formula & symmetry & method & result \\
\hline
Bi2Ti5O13 & P-1 & r²SCAN+rVV10 & calculated band gap 2.48 eV \\
Mg2ZnS3 & Cc & DD-r²SCANH with spin-orbit coupling & excess of the least direct gap over the band gap by DD-r2SCANH 0.00 eV \\
KNi2AlO6 & P-31m & r²SCAN+U & bulk modulus 73 GPa \\
Co3Ir2Ga4Al & C2/m & DFT-r2SCAN & bulk modulus 201 GPa \\